Simulation summary

We ran HSE06 on r²SCAN geometries on an In atom (bonded to 5 O; 3.97 Å from the defect) at interstitial H (charge -1; as a hydroxyl; nearest metals Zn at 2.4 Å, Zn at 2.4 Å, In at 2.6 Å, In at 2.7 Å and Ga at 3.1 Å) in non-crystalline In–Ga–Zn oxide with [In]:[Ga]:[Zn] = 5:1:6 (remark: such values missed their lab check, which had only other elements; a learned potential made the glass; it may ionize in a larger cell; metals trap two of the electrons, and in HSE06 such forms are almost never as stable as charge +1) and found that its ¹¹⁵In nuclear quadrupole coupling constant (C_Q) is 284 MHz.

When a Si dangling bond (backed by two Si and one O) near the interface of HfSiO4 on Si(001) (0.6 Å into the Si from interface 2, the lower (001) face of Si against HfSiO4, total charge 0, reaction: Si-H + HF → Si-F + H2) is calculated with r²SCAN (remark: one path at one site in one model; an end point may not be fully relaxed; not checked against measurements), the reaction energy ΔEr (EFS − EIS) is -0.79 eV.

When the band of the umbrella of CH3 bonded to Al (one mode per cell) at the reacting site after the step AlMe3 → AlMe2* + Me* on Ru(0001) with hcp-site O at one-quarter-monolayer coverage in a (2×2) arrangement (supercell cross-section 1.0 nm²) is calculated with GGA-PBEsol (remark: such values missed their lab check in r2SCAN+rVV10; the product may have lower forms), the harmonic frequency ω is 1140 cm^-1.

We ran HSE06 on Al at a substitutional site paired with Al at a substitutional site in cubic diamond (C) (charge +1, spin 1/2, about Cs symmetry, nucleus: C with 4 C at 1.50 to 1.56 Å, 1.5 Å from the atom with the most spin) and found that its smallest-magnitude principal value of the ¹³C hyperfine tensor is -8.96 MHz, its A(¹³C) principal value (second largest in magnitude) is -13.6 MHz, its A(¹³C) principal value (largest in magnitude) is -14.8 MHz and its core polarisation term of the ¹³C isotropic HFCC is -0.13 MHz.

When Sr incorporated on the Hf sublattice paired with C incorporated on the O sublattice in ordered Hf0.5Zr0.5O2 (Pc, #7) (polar orthorhombic phase, Hf and Zr in alternate (001) planes, charge -1, spin 1/2, on the O site with 2 Hf and 1 Zr at a mean 2.11 Å, about C1 symmetry, nucleus: Hf with 7 O at 1.99 to 2.60 Å and 1 C at 2.17 Å, 2.17 Å from the atom with the most spin) is calculated with r²SCAN on HSE06 geometries, the integrated spin magnetization in the atom's Voronoi volume is 0.015 electrons.

We ran optB88-vdW//rev-vdW-DF2 on cyclo[CH2CH2CH2CH2CH2] adsorbed on Al/Cu-terminated η2-CuAl(001) (axes b < c < a) (remark: the same calculation in rev-vdW-DF2 missed its lab check) and found that its adsorption energy E_ads (negative = bound) is -0.51 eV and its formation energy w.r.t. CH4(g) + H2(g) is 2.97 eV.

When Zr incorporated on the Al sublattice paired with O incorporated on the N sublattice in AlN (lowest formation energy configuration for each q) is calculated with HSE06 (remark: the spin is unsure; not checked against measurements), the (0/-1) charge transition level above the VBM at -1.5% hydrostatic volume change is 4.779 eV, the (0/-1) charge transition level above the VBM at +1.5% hydrostatic volume change is 4.600 eV, the thermodynamic transition level ε(0/-1) relative to the valence band maximum under -2% biaxial strain in the (001) plane is 4.854 eV, the thermodynamic transition level ε(0/-1) relative to the valence band maximum under +2% biaxial strain in the (001) plane is 4.486 eV, the defect level E(0/-1) − Ev in the most stable orientation, uniaxially stressed along [100] to -1% strain is 4.762 eV and the defect level E(0/-1) − Ev in the most stable orientation, uniaxially stressed along [100] to +1% strain is 4.664 eV.

We ran optB88-vdW//rev-vdW-DF2 on the reaction of adsorbed Ti(CH3)Cl3 with adsorbed hydrogen to form adsorbed TiCl3 and adsorbed CH4 on Si/Ti-terminated C54-TiSi2(131), with cell axes ordered a < b < c (remark: this method puts whole depositions too far uphill) and found that its ΔE of reaction with adsorbates at infinite separation is -1.26 eV.